{"formula": "Si(111), with one H on each top Si atom, then modified (added HF: 3.5 per nm²)", "case": "recoil ejection of H from the surface, kick along the outward normal to the H atom, which has 1 H-Si bond to the surface and is outermost, 1.15 nm² cell at 0 K, one trajectory after a recoil of 4.511 eV", "xc": "r²SCAN molecular dynamics", "greatest force pulling the H back [eV/Å]": 2.77, "rise of the H at the greatest force [Å]": 1.06, "angle of its flight from the normal (as the H comes clear) [degrees]": 48, "kinetic energy of its lateral motion (as the H comes clear) [eV]": 0.29, "kinetic energy of the slab (as the H comes clear) [eV]": 0.07, "largest displacement in the slab (as the H comes clear) [Å]": 0.22}